Compound, Case, Theory, Remark, Core-level In 3d binding-energy shift (relative to its element's mean in the defect-free film) [eV]
non-crystalline InGaZnO4 formed by cooling at 270 kelvin per picosecond, "In atom (neighbours O at 2.04, 2.08, 2.08 and 2.09 Å; nearest metal In at 3.12 Å; 2.55 Å from the defect) at interstitial H (charge +1; as a hydroxyl; nearest metals Zn at 2.4 Å, In at 2.6 Å, Ga at 2.6 Å, In at 2.8 Å and In at 2.9 Å)", HSE06 ΔSCF on r²SCAN geometries, "not checked against measurements; a learned potential made the glass; without the cell's charged background, about 0.2 eV higher per unit of positive charge", 0.54